Computed values

| Formula | Symmetry | Case | Functional | Remark | Calculated VBM–CBM gap [eV] |
|---|---|---|---|---|---|
| NpPd2Si2 | I4/mmm | - | r2SCAN meta-GGA | not the ground state | 0.00 |
| GaHg₂AgSe₃S | Cm | - | HSE06 hybrid DFT | - | 0.73 |
| W₂Ta₂C₃Si | C2/m | (010)-oriented surface, 7.7 Å film | TM | - | 0.00 |
| Ga₆Te₃SeS₂ | Cm | nanosheet, 2 layers | HSE12s | - | 2.17 |
| Zn₅Au₂Ca | Immm | - | r2SCAN meta-GGA | - | 0.00 |
| Co₃CSn | R3̄m | - | GGA-PBEsol | - | 0.00 |
| Ga₃InZn₄Ag₄ | P3m1 | - | r2SCAN meta-GGA | - | 0.00 |
| Cd2HgSeTe2 | Cmc21 | (010) surface, 11.7 Å film | HSE12 | - | 1.94 |